According to PBEsol, L21 AlHfNi2 has a unit cell dimension a of 6.0226 Å. In experiments on it, a = 6.081 Å (Cu2MnAl type).
At the LAK on r2SCAN geometries level, an O atom (bonded to 3 In and 1 Ga; 3.24 Å from the defect) at interstitial H (charge -1; as a hydroxyl; nearest metals In at 2.7 Å, In at 2.7 Å, In at 2.7 Å, In at 2.8 Å and In at 2.9 Å) in amorphous In-Ga mixed oxide with a molar In-to-Ga ratio of 3:1 (remark: such values missed their lab check; a learned potential made the glass; it may ionize in a larger cell; metals trap two of the electrons, and in HSE06 such forms are almost never as stable as charge +1) shows a ¹⁷O quadrupolar coupling constant C_Q of 2.02 MHz.
At the PBEsol ΔSCF on r2SCAN+rVV10 geometries level, a C atom (bonded to O and 2 C) of intact adsorbed acetylacetone (enol) on clean, distorted cubic TaN(100) surface (coverage 0.65 per nm²) (remark: its lab check passed, but had no case like this; the thin slab distorts; the surface is metastable, as it has a lower form; the slab is probably too thin, so it may be 0.4 eV off; at best metastable, as a reacted form is lower) shows an EB(C 1s) (EF = 0, calibrated to one experimental line) of 286.29 eV.
At the ωB97X-D3(BJ) level, the reactant complex of the gas-phase oxidative addition RhCl3 + HCl → RhHCl4 (singlet) (remark: a ground state's spin is unsure) shows an entropy change from the isolated reactants at 298 K and 1 bar of -122.9 J/(mol K).
According to r2SCAN, the 12 In atoms in amorphous In-Ga mixed oxide with a molar In-to-Ga ratio of 1:5 (defect-free, quenched sample 1) (remark: such values missed their lab check, which had only other elements; a learned potential made the glass) has an all-site mean magnitude of C_Q (e²qQ/h) for ¹¹⁵In of 241 MHz, a site-averaged magnitude of the ¹¹⁵In NMR quadrupolar coupling C_Q (6 sites with 5 O in the first coordination shell) of 261 MHz and a site-averaged magnitude of the ¹¹⁵In NMR quadrupolar coupling C_Q (6 sites with 6 O in the first coordination shell) of 221 MHz.
According to ωB97X-D3(BJ), the gas-phase oxidative addition of CH3CH2I to RhCl(PF3)2 to form Rh(C2H5)ClI(PF3)2 has a product C-I distance for the bond that was broken of 3.55 Å, a product Mayer bond order for the broken carbon–iodine bond of 0.00, a r_Rh–C (new bond, product geometry) of 2.07 Å, a product Mayer bond order for the newly created Rh–C bond of 1.00, a r_Rh–I (new bond, product geometry) of 2.60 Å and a product Mayer bond order for the newly created Rh–I bond of 0.92.
At the r2SCAN level, a Zn atom (bonded to 4 O; to 5 O without the defect; 2.32 Å from the defect) at an O vacancy (charge +2; the missing O was bonded to 1 In and 3 Zn; nearest metals In at 2.1 Å, Zn at 2.3 Å, Zn at 2.5 Å, Zn at 2.8 Å and Ga at 3.4 Å) in a-In–Ga–Zn–O with cation ratio In:Ga:Zn = 1:1:2 (remark: such values missed their lab check; a learned potential made the glass) shows an electric quadrupole interaction constant C_Q(⁶⁷Zn) of 23.6 MHz and an electric-field-gradient (EFG) asymmetry η of 0.20.
According to r2SCAN molecular dynamics, a recoiling O atom in HfO2 (monoclinic baddeleyite structure, axes a < b < c, β = 99°, bonded to 4 Hf, 192-atom cell at 0 K, kicked about 3° off [010], 48° from pointing at a bonded neighbour, on a line that passes 0.4 Å from the O atom 2.7 Å ahead, one trajectory after a recoil of 24.8 eV) (remark: may be off, as a trajectory didn't conserve energy well) has a kinetic energy of the primary knock-on atom at 313.19 fs of 0.01 eV, a kinetic energy of the primary knock-on atom at 470.68 fs of 0.05 eV and a kinetic energy of the primary knock-on atom at 703.18 fs of 0.04 eV.